{"formula": "LaY5Mo2O12 (lanthanum yttrium molybdenum oxide)", "sg": "P1, #1", "xc": "HSE06 hybrid DFT", "calculated band gap E_g [eV]": 2.88}
{"formula": "GaAl2Sb3", "sg": "P31m", "xc": "PET-MAD-S 1.6 (machine-learned potential)", "lattice thermal conductivity at 300 K, averaged over x, y and z [W/(m K)]": 34.07, "300 K lattice thermal conductivity (LTC) transverse to the c axis [W/(m K)]": 33.67, "κ_ph ∥ c at 300 K [W/(m K)]": 34.85, "orientation-averaged phonon thermal conductivity at 300 K for isotopically pure material [W/(m K)]": 34.73}
{"formula": "ZrIr2Ni", "sg": "P4/mmm", "xc": "PBEsol+DMFT", "maximum PM-phase persistent d-shell moment [Bohr magnetons]": 0.129, "largest instantaneous d-shell magnetic moment [Bohr magnetons]": 1.065, "quasi-particle mass in units of the bare band mass": 1.177}
{"formula": "In3GaP3As", "sg": "Pm", "case": "at 2 GPa", "xc": "N12-SX", "calculated band gap E_g [eV]": 1.60}
{"formula": "NbPt2Al intermetallic", "sg": "P4/mmm, #123", "xc": "MS-B86bl", "calculated band gap E_g [eV]": 0.00}
{"formula": "Mg3InAlS6 (magnesium indium aluminum sulfide)", "sg": "R3m, #160", "xc": "r2SCAN+D3(BJ)", "remark": "without LO-TO splitting", "highest phonon wavenumber at q = 0 (without LO–TO splitting) [cm-1]": 447}
{"formula": "CaBe5As4 (calcium beryllium arsenide)", "sg": "P-3m1, #164", "xc": "MVS", "harmonic mean of the directional hole effective masses [m_0]": 0.379}
{"formula": "TaCo2B4 (tantalum cobalt boride)", "sg": "Immm, #71", "xc": "DFT (PBEsol)", "DOS near E_F (about ±0.2 eV) [states/eV per atom]": 0.273, "Hill shear modulus [GPa]": 207.7, "Young's modulus E in the Hill approximation [GPa]": 511.3, "Poisson's ratio (Voigt–Reuss–Hill average)": 0.231, "aggregate compressional wave velocity V_P [km s⁻¹]": 7.782, "polycrystalline transverse sound velocity [km s⁻¹]": 4.604}
{"formula": "Hf2NbCN", "sg": "R3m, #160", "xc": "SCAN", "remark": "doubtful: it includes the strain energy of another functional's geometry", "E_form [eV/atom]": -1.16}
{"formula": "GaIn4As4N", "sg": "Imm2, #44", "xc": "r2SCAN meta-GGA", "mean bond length at the As site for 4-fold coordination [Å]": 2.597}
{"formula": "Pb6CdSe7 (lead cadmium selenide)", "sg": "I4/mmm, #139", "case": "+1% biaxial strain in the (110) plane, other dimensions held", "xc": "ωB97X", "remark": "doubtful: the k-mesh, or the interpolation on it, may be too coarse", "calculated band gap E_g [eV]": 7.77}
{"formula": "CsLi2Sb (cesium lithium antimonide)", "sg": "Pmmn, #59", "xc": "rMS-RPBEl", "remark": "doubtful: the cell isn't fully relaxed", "harmonic mean of the directional hole effective masses [m_0]": 0.394}